First-principles data

| Formula | System | Method | Remark | Log10 of the reaction probability per collision (250 °C) |
|---|---|---|---|---|
| a-Ta2O5 (4.7 OH/nm²) | reaction MoCl5 → MoCl4* + Cl* (with one of the surface's O pulled off it and onto the Mo in the product's settled form), surface cell area 1.27 nm², p = 10 Pa | transition-state theory on optB88-vdW//r²SCAN+rVV10 | r2SCAN+rVV10 missed its lab check on sticking probabilities; a higher saddle may lie on the way; an upper limit; no saddle was found; one patch of a glass that a learned potential made; other bonds change too; the slab has a lower form | 0.0 |